DFT results

Within HISS, an O vacancy near the interface of a SiO$_2$ layer on top of Si$_3$N$_4$ (a-Si$_3$N$_4$, 0.2 Å from interface 1, 2-Si-bonded site, E$_F$ at a-Si$_3$N$_4$ VBM, chemical potential from the O$_2$ molecule) (remark: one site in one model; the defect moves or rebonds away from this site; not checked against measurements) is found to have a defect formation energy in charge state +1 of 6.00 eV.
MoCl adsorbed on the (110) facet of Mo$_5$Si$_3$ with Si as the terminating layer was studied in rev-vdW-DF2 (remark: this method missed its lab check), where its formation energy w.r.t. Mo(s) + HCl(g) + H$_2$(g) equals -0.59 eV.
Within optB88-vdW//rev-vdW-DF2, SiH2 adsorbed on Ru(10-15) (remark: the same calculation in rev-vdW-DF2 missed its lab check; some starts fell apart, so it may be short-lived) is found to have a formation energy w.r.t. SiH$_4$(g) + H$_2$(g) of -1.99 eV.
an interstitially incorporated N$_2$ molecule in amorphous indium-zinc oxide (In:Zn molar ratio of 1:1) (site: beside a void, form at q = 0: N$_2$ molecule, metal bonds: In at 2.41 Å on the first N, none on the second N, E$_C$ − E$_F$ = 0 eV, reference: N$_2$(g)) was studied in DD-PBE0 (remark: a learned potential made the glass; not checked against measurements; without dispersion; one site in one model), where its formation energy in charge state 0 equals 1.52 eV.